When the v_Hf defect in HfSi [Pnma, No. 62] is calculated with PBEsol + dilute-defect thermodynamics with r2SCAN vibrations (remark: the same calculation in r2SCAN missed its lab check on diffusion in compounds), the log10 of the equilibrium concentration per lattice site at 400 °C (stoichiometric crystal) is -17.0, the log10 of the equilibrium concentration per lattice site at 400 °C (0.2 at.% excess Hf) is -31.7 and the log10 of the equilibrium concentration per lattice site at 400 °C (0.2 at.% excess Si) is -8.1.

We ran r2SCAN+rVV10 on initially unpassivated, dimerized silicon (100) in the buckled p(2×2) structure, after taking up 5.1 HCl per nm² by adsorption (1.18 nm² cell) (remark: a rebuilt layer, which a real surface needn't reach; from a provisional projection) and found that its mean Cl-Si ICOHP (added Cl bonded to 1 Si) is -7.17 eV and its mean Cl-Si bond order ICOBI (added Cl bonded to 1 Si) is 0.90.